HfZrNi4B4 (space group Cmmm), +2.4% shear strain between [001] and [010]; r2SCAN; density of states within about 0.2 eV of the Fermi level: 0.513 states/eV per atom; energy relative to the unstrained cell: 3.135 meV/atom; shear stress: 4.187 GPa
Ta2MoB4 (space group Immm, orthorhombic); PBEsol; density of states within about 0.2 eV of the Fermi level: 0.339 states/eV per atom; shear modulus (Hill average): 209.1 GPa; Young's modulus (Hill average): 512.4 GPa; Poisson's ratio (Hill average): 0.225; longitudinal speed of sound in a polycrystal: 7.044 km/s; transverse speed of sound in a polycrystal: 4.195 km/s
Mn2CoZn (space group P4mm), at 2.5 GPa; r2SCAN; density of states within about 0.2 eV of the Fermi level: 0.803 states/eV per atom; mean Fermi velocity: 2.518 10⁵ m/s; spin polarisation near the Fermi level: -52.17 %; largest spin moment on one atom: 3.869 μB
TaCu3 (space group Pm-3m, cubic), constrained to the VCu3 lattice; PBEsol; density of states within about 0.2 eV of the Fermi level: 1.416 states/eV per atom; mean Fermi velocity: 2.472 10⁵ m/s
LiSnSb (space group P3m1, trigonal); HSE06; density of states within about 0.2 eV of the Fermi level: 0.120 states/eV per atom
ordered HfS1.5Te0.5 (space group P3m1, trigonal); rev-vdW-DF2; density of states within about 0.2 eV of the Fermi level: 0.231 states/eV per atom
ordered Al0.5In0.5Sc (space group Cmcm, orthorhombic); HSEsol; density of states within about 0.2 eV of the Fermi level: 0.379 states/eV per atom
ordered Ta1.5Nb0.5Re (space group P4/mmm, tetragonal); vdW-DF-cx; density of states within about 0.2 eV of the Fermi level: 0.409 states/eV per atom
WMoSiN (space group Pmm2, orthorhombic); optB88-vdW; density of states within about 0.2 eV of the Fermi level: 0.415 states/eV per atom; mean Fermi velocity: 3.750 10⁵ m/s
ZnAlBiS (space group R3m, rhombohedral); HSE06; density of states within about 0.2 eV of the Fermi level: 0.026 states/eV per atom
Nb4VCN4 (space group P-6m2, hexagonal); PBEsol; density of states within about 0.2 eV of the Fermi level: 0.312 states/eV per atom; shear modulus (Hill average): 200.8 GPa; Young's modulus (Hill average): 499.5 GPa; elastic constant C11: 557.3 GPa; elastic constant C12: 225.8 GPa; elastic constant C13: 138.4 GPa
Zr3IrCoNiAl3 (space group P-6); PBEsol; density of states within about 0.2 eV of the Fermi level: 0.521 states/eV per atom; shear modulus (Hill average): 70.87 GPa; Young's modulus (Hill average): 185.4 GPa; elastic constant C11: 252.6 GPa; elastic constant C12: 92.61 GPa; elastic constant C13: 140.3 GPa
TaRu2Cu (space group I-4m2, tetragonal), constrained to the TaRu2Pt lattice; r2SCAN-L; density of states within about 0.2 eV of the Fermi level: 0.936 states/eV per atom; mean Fermi velocity: 2.687 10⁵ m/s; spin polarisation near the Fermi level: 20.66 %; largest spin moment on one atom: 0.730 μB
MnSiAl (space group P4_2/mmc, tetragonal); PBEsol+SOC; density of states within about 0.2 eV of the Fermi level: 0.521 states/eV per atom; largest spin moment on one atom: 1.019 μB; largest orbital moment on one atom, in size: 0.007 μB
Fe2Ni3Au (space group P4/mmm, tetragonal); PBEsol; density of states within about 0.2 eV of the Fermi level: 0.818 states/eV per atom; spin polarisation near the Fermi level: -58.93 %; shear modulus (Hill average): 78.06 GPa; Young's modulus (Hill average): 207.8 GPa; elastic constant C11: 349.4 GPa; elastic constant C12: 104.7 GPa
NbAu (space group Cmme, orthorhombic); PBEsol; density of states within about 0.2 eV of the Fermi level: 0.623 states/eV per atom; mean Fermi velocity: 5.294 10⁵ m/s; shear modulus (Hill average): 36.10 GPa; Young's modulus (Hill average): 101.7 GPa; Poisson's ratio (Hill average): 0.408; longitudinal speed of sound in a polycrystal: 4.076 km/s
RhSbO4 (space group Cmmm, orthorhombic); PBEsol; density of states within about 0.2 eV of the Fermi level: 0.162 states/eV per atom; resistivity times mean free path, ρλ (mean over directions): 47.23 10⁻¹⁶ Ω m²
titanium ditelluride (TiTe2) (space group P6_3mc, hexagonal), under biaxial strain of +1.5% in the (0001) plane; HSE06+D3(BJ); density of states within about 0.2 eV of the Fermi level: 0.338 states/eV per atom; energy relative to the unstrained cell: 2.954 meV/atom; mean in-plane stress, positive in tension: 1.248 GPa
AlB2 (space group P6/mmm), +1% uniaxial strain along [0001], other dimensions held; PBEsol; density of states within about 0.2 eV of the Fermi level: 0.127 states/eV per atom; energy relative to the unstrained cell: 1.175 meV/atom; uniaxial stress, positive in tension: 3.947 GPa
Ti3BC3 (space group P4/mmm); MS-B86bl; density of states within about 0.2 eV of the Fermi level: 0.240 states/eV per atom
Zr4AuInN2 (space group P-6m2); PBEsol; density of states within about 0.2 eV of the Fermi level: 0.523 states/eV per atom; shear modulus (Hill average): 71.73 GPa; Young's modulus (Hill average): 186.8 GPa; elastic constant C11: 254.6 GPa; elastic constant C12: 102.0 GPa; elastic constant C13: 108.6 GPa
CaAu2In2 (space group I4/mmm); r2SCAN; density of states within about 0.2 eV of the Fermi level: 0.477 states/eV per atom; Drude plasma energy (mean over directions): 6.606 eV; Drude plasma energy (in the basal plane): 6.690 eV; Drude plasma energy (along c): 6.436 eV; resistivity times mean free path, ρλ (mean over directions): 10.80 10⁻¹⁶ Ω m²; resistivity times mean free path, ρλ (in the basal plane): 10.28 10⁻¹⁶ Ω m²
Pt3CuAl2 (space group P3m1, trigonal), under biaxial strain of +1.2% in the (0001) plane; WC; density of states within about 0.2 eV of the Fermi level: 0.493 states/eV per atom; energy relative to the unstrained cell: 3.326 meV/atom; mean in-plane stress, positive in tension: 3.011 GPa
PdNiSn4 (space group P4/mmm, tetragonal); vdW-DF3-opt1; density of states within about 0.2 eV of the Fermi level: 0.449 states/eV per atom